DFT results

divanadium trisulfide (V$_2$S$_3$) (R-3c); r²SCAN; density: 4.230 g/cm³; mean distance to the nearest neighbour: 2.332 Å; lattice constant a: 5.686 Å; lattice constant c: 16.66 Å; mean distance from the S site to its 4 nearest neighbours: 2.356 Å; vs expt.: V2S3 (phase not stated): density 4.7 g/cm³ (288 to 298 K)
Co-Pd compound CoPd$_7$ (Fm-3m); PBEsol; density: 11.77 g/cm³; mean distance to the nearest neighbour: 2.717 Å; lattice constant a: 7.684 Å; mean distance from the Pd site to its 12 nearest neighbours: 2.717 Å
Sn2PbSi (C2); PBEsol; density: 6.149 g/cm³; mean distance to the nearest neighbour: 2.579 Å; lattice constant a: 8.902 Å; lattice constant b: 9.015 Å; lattice constant c: 7.744 Å; β of the conventional cell: 124.8 °
Be$_4$TeO$_3$ (P-43m); r²SCAN; density: 4.226 g/cm³; mean distance to the nearest neighbour: 1.860 Å; lattice constant a: 4.365 Å; mean distance from Te to its 4 nearest neighbours: 2.166 Å; mean distance from O to its 4 nearest neighbours: 1.817 Å
Zr$_2$SnPtS$_8$ (zirconium tin platinum sulfide) (P3m1); r2SCAN+D3(BJ); density: 4.805 g/cm³; mean distance to the nearest neighbour: 2.519 Å; lattice constant a: 3.632 Å; lattice constant c: 22.77 Å; mean distance from the S site to its 3 nearest neighbours: 2.519 Å
Rb5KO2Te (P4/mmm); HSE06; density: 3.008 g/cm³; mean distance to the nearest neighbour: 2.865 Å; lattice constant a: 5.519 Å; lattice constant c: 11.35 Å; mean distance from the K site to its 2 nearest neighbours: 2.529 Å
Ti$_4$SnS$_5$Se$_5$ (P3m1); r2SCAN+rVV10; density: 4.446 g/cm³; mean distance to the nearest neighbour: 2.504 Å; lattice constant a: 3.539 Å; lattice constant c: 29.80 Å; mean distance from the Sn site to its 6 nearest neighbours: 2.588 Å
Nb2Pt3 (I4/mmm); PBEsol; density: 16.34 g/cm³; mean distance to the nearest neighbour: 2.777 Å; lattice constant a: 2.787 Å; lattice constant c: 20.18 Å; mean distance from the Nb site to its 12 nearest neighbours: 2.799 Å
Y$_2$Sc$_2$As$_3$S (Cmmm); r²SCAN; density: 4.931 g/cm³; mean distance to the nearest neighbour: 2.764 Å; lattice constant a: 7.974 Å; lattice constant b: 11.12 Å; lattice constant c: 3.985 Å; mean distance from Sc to its 6 nearest neighbours: 2.806 Å
LaAgCuGa3 (P-6m2); r²SCAN; density: 7.750 g/cm³; mean distance to the nearest neighbour: 2.720 Å; lattice constant a: 5.513 Å; lattice constant c: 4.229 Å; mean distance from the Ga site to its 8 nearest neighbours: 2.702 Å
BaCo$_2$B$_2$ (barium cobalt boride) (I4/mmm); r²SCAN; density: 6.160 g/cm³; mean distance to the nearest neighbour: 2.226 Å; lattice constant a: 3.625 Å; lattice constant c: 11.36 Å; mean distance from the Co site to its 4 nearest neighbours: 1.951 Å
BAl$_4$PSb$_4$ (R3m); r²SCAN; density: 4.173 g/cm³; mean distance to the nearest neighbour: 2.469 Å; lattice constant a: 4.137 Å; lattice constant c: 51.29 Å; mean distance from the B site to its 4 nearest neighbours: 2.440 Å
CdAu5Al (P4/mmm); r²SCAN; density: 14.66 g/cm³; mean distance to the nearest neighbour: 2.693 Å; lattice constant a: 4.258 Å; lattice constant c: 7.022 Å; mean distance from the Cd site to its 12 nearest neighbours: 2.966 Å
La2PtZnN (P4/mmm); r²SCAN; density: 8.852 g/cm³; mean distance to the nearest neighbour: 2.461 Å; lattice constant a: 5.119 Å; lattice constant c: 3.954 Å; mean distance from the Zn site to its 2 nearest neighbours: 1.977 Å
CuIn$_3$P$_2$Se$_2$ (P-4m2); r²SCAN; density: 5.179 g/cm³; mean distance to the nearest neighbour: 2.505 Å; lattice constant a: 4.158 Å; lattice constant c: 11.64 Å; mean distance from the In site to its 4 nearest neighbours: 2.576 Å
ScY$_2$P (scandium yttrium phosphide) (R-3m); r²SCAN; density: 3.775 g/cm³; mean distance to the nearest neighbour: 2.952 Å; lattice constant a: 3.779 Å; lattice constant c: 27.08 Å; mean distance from the Sc site to its 12 nearest neighbours: 3.688 Å
Y$_4$Rh$_4$Pb$_3$Si (yttrium rhodium lead silicide) (I4mm); r²SCAN; density: 8.850 g/cm³; mean distance to the nearest neighbour: 2.726 Å; lattice constant a: 6.177 Å; lattice constant c: 13.94 Å; mean distance from Si to its 4 nearest neighbours: 2.463 Å; mean distance from Pb to its 4 nearest neighbours: 2.821 Å
germanium(IV) oxide (GeO$_2$) (Ibam); r²SCAN; density: 3.956 g/cm³; mean distance to the nearest neighbour: 1.731 Å; lattice constant a: 4.889 Å; lattice constant b: 11.35 Å; lattice constant c: 9.494 Å; mean distance from the Ge site to its 4 nearest neighbours: 1.735 Å; vs expt.: GeO2 (phase not stated): density 4.228 g/cm³ (given as specific gravity)
NaNbO$_2$ (sodium niobium oxide) (R3m); r²SCAN; density: 5.595 g/cm³; mean distance to the nearest neighbour: 2.187 Å; lattice constant a: 2.949 Å; lattice constant c: 17.48 Å; mean distance from the Na site to its 6 nearest neighbours: 2.339 Å
InGeSn$_4$Te$_6$ (C2/m); r²SCAN; density: 6.384 g/cm³; mean distance to the nearest neighbour: 3.090 Å; lattice constant a: 23.01 Å; lattice constant b: 4.422 Å; lattice constant c: 7.738 Å; β of the conventional cell: 109.4 °
In3AsSb2 (P63mc); r²SCAN; density: 5.565 g/cm³; mean distance to the nearest neighbour: 2.742 Å; lattice constant a: 4.521 Å; lattice constant c: 22.35 Å; mean distance from the In site to its 4 nearest neighbours: 2.778 Å
CaLa$_2$SnO$_6$ (calcium lanthanum tin oxide) (R3); PBEsol; density: 6.128 g/cm³; mean distance to the nearest neighbour: 2.153 Å; lattice constant a: 5.878 Å; lattice constant c: 14.47 Å; mean distance from the La site to its 6 nearest neighbours: 2.480 Å
BaMn$_2$P$_2$O (P4/mmm); PBEsol; density: 5.611 g/cm³; mean distance to the nearest neighbour: 2.312 Å; lattice constant a: 3.967 Å; lattice constant c: 6.116 Å; mean distance from the P site to its 4 nearest neighbours: 2.431 Å
Au2In (I4/mmm); PBEsol (remark: doubtful); density: 15.05 g/cm³
γ′-TaCo$_3$, (001) biaxial strain, ε = -0.75%; r²SCAN; density: 12.84 g/cm³; mean distance to the nearest neighbour: 2.527 Å; shortest distance from Co to its first shell of neighbours: 2.527 Å; longest distance from Co to its first shell of neighbours: 2.545 Å; strain normal to the (001) plane: 0.680 %; vs expt.: unstrained TaCo3 (α, Cu3Au type, Pm-3m): density 12.25 g/cm³ (X-ray density, metastable phase, X-ray diffraction)
In2ZnGeN4 (I-4); HSE06; density: 6.628 g/cm³; mean distance to the nearest neighbour: 1.964 Å; lattice constant a: 4.744 Å; lattice constant c: 9.434 Å; mean distance from the In site to its 4 nearest neighbours: 2.148 Å
CuIr3 (Cmmm); r²SCAN; density: 19.34 g/cm³; mean distance to the nearest neighbour: 2.668 Å; lattice constant a: 5.337 Å; lattice constant b: 7.685 Å; lattice constant c: 2.680 Å; mean distance from the Cu site to its 12 nearest neighbours: 2.689 Å
Ca-Zn compound CaZn$_4$ (I4/mmm); r²SCAN; density: 5.420 g/cm³; mean distance to the nearest neighbour: 2.641 Å; lattice constant a: 4.118 Å; lattice constant c: 10.90 Å; mean distance from the Zn site to its first shell of neighbours: 2.532 Å
Mo$_2$PtB$_2$ (molybdenum platinum boride) (Immm); r²SCAN; density: 11.84 g/cm³; mean distance to the nearest neighbour: 2.076 Å; lattice constant a: 3.246 Å; lattice constant b: 4.760 Å; lattice constant c: 7.416 Å; mean distance from the Pt site to its 4 nearest neighbours: 2.212 Å
CsRbSe (cesium rubidium selenide) (F-43m); r²SCAN; density: 3.488 g/cm³; mean distance to the nearest neighbour: 3.582 Å; lattice constant a: 8.273 Å; mean distance from the Se site to its 8 nearest neighbours: 3.582 Å
Cd$_4$Mg$_2$Se$_5$Te (Cm); HSE06; density: 4.834 g/cm³; mean distance to the nearest neighbour: 2.629 Å; lattice constant a: 16.07 Å; lattice constant b: 4.367 Å; lattice constant c: 10.37 Å; β of the conventional cell: 105.5 °
Mn$_2$OSe (I-42d); r²SCAN (remark: not the ground state); density: 4.578 g/cm³; mean distance to the nearest neighbour: 2.196 Å; lattice constant a: 5.361 Å; lattice constant c: 10.34 Å; mean distance from the Mn site to its 2 nearest neighbours: 2.071 Å